Computed values

Calculations on MgO (Fm-3m, No. 225) (shear plane (111), shear direction [11-2], remaining stresses zero) with r2SCAN yield a normal strain εn across the shear plane at γ = 1.4% of 0.0 %, a normal strain εn across the shear plane at γ = 3.5% of 0.1 %, a normal strain εn across the shear plane at γ = 7% of 0.4 %, a normal strain εn across the shear plane at γ = 10.5% of 1.0 %, a normal strain εn across the shear plane at γ = 14% of 1.7 % and a normal strain εn across the shear plane at γ = 17.5% of 2.5 %.

With rev-vdW-DF2 with HSE06 band edges, we obtain for interstitial B in beta-Si3N4 (P63/m) (with the pure elements as reservoirs) (remark: a lower state may be missing; the guest may have taken a host atom's site; not checked against measurements) a formation energy with the Fermi level at midgap of 4.49 eV and an equilibrium charge state for a mid-gap Fermi level of 1 e.